First-principles data

When TaMnCrS6 (Cm) is calculated with rVV10 (remark: doubtful: the cell and its end members may not have kept one structure), the energy relative to the composition-weighted average of TaMn2S6 and TaCr2S6 in their C2/m forms is -16.71 meV/atom.